First-principles data

Q: What does DFT (PBE) give for NbP [Fm-3m] (remark: doubtful)?
A: The density of states within about 0.2 eV of the Fermi level is 0.744 states/eV per atom and the mean Fermi velocity is 6.832 10⁵ m/s.

Task: estimate the DFT (PBE) result for Ti4MoCN4 [Imm2] (uniaxial [010] strain of +0.75%).
Answer: longest distance from Mo to its first shell of neighbours 2.185 Å and mean transverse strain -0.134 %